Computed values

formula & space group & functional & result \\
\hline
Ta5Nb4Pd & P4/mmm & r²SCAN & nearest-neighbour bond length d(Ta–Nb) 2.81 Å; nearest-neighbour bond length d(Ta–Pd) 2.83 Å \\
Hf2BSe & R-3m & r²SCAN & nearest-neighbour bond length d(Hf–B) 2.38 Å; nearest-neighbour bond length d(Hf–Se) 2.79 Å \\
Ba2PuNbO6 & C2/m & r²SCAN & nearest-neighbour bond length d(Nb–O) 2.01 Å; nearest-neighbour bond length d(Pu–O) 2.30 Å; nearest-neighbour bond length d(Ba–O) 2.72 Å \\
KGaGeO4 & P31c & r²SCAN & nearest-neighbour bond length d(Ge–O) 1.73 Å; nearest-neighbour bond length d(Ga–O) 1.82 Å; nearest-neighbour bond length d(K–O) 2.93 Å \\
Rb8Zr6GeBr20 & Fm-3m & r2SCAN+rVV10 & nearest-neighbour bond length d(Zr–Ge) 2.49 Å; nearest-neighbour bond length d(Zr–Br) 2.78 Å; nearest-neighbour bond length d(Rb–Br) 3.13 Å \\
ScTiCoRu & P4mm & r²SCAN & nearest-neighbour bond length d(Ti–Co) 2.62 Å; nearest-neighbour bond length d(Ti–Ru) 2.62 Å; nearest-neighbour bond length d(Sc–Co) 2.73 Å \\
Ti2WGa & P4/mmm & r²SCAN & nearest-neighbour bond length d(Ti–W) 2.72 Å; nearest-neighbour bond length d(Ti–Ga) 2.77 Å \\
SrCaGaSn & Amm2 & r²SCAN & nearest-neighbour bond length d(Ga–Sn) 2.78 Å; nearest-neighbour bond length d(Ca–Sn) 3.31 Å; nearest-neighbour bond length d(Sr–Ga) 3.33 Å \\